Simulation summary

InGaZnO4 (P2/m), vacancy of Ga, Ga and Zn ordered in rows, charge -2, spin 1/2, about Cs symmetry, nucleus: O with 2 Ga at 1.91 Å and 1 Zn at 1.99 Å, 2.59 Å from the atom with the most spin, mean of 2 alike by DD-PBE0 on HSE06 geometries (remark: this charge is never the stable one; a lower, rearranged state exists; the state is in doubt) => isotropic ¹⁷O hyperfine coupling a -7.19 MHz, axial ¹⁷O hyperfine coupling b (A∥ = a + 2b) -6.92 MHz, quadrupole coupling eQVzz/h of ¹⁷O 4.88 MHz, net spin on the atom (in its Voronoi cell) 0.035 electrons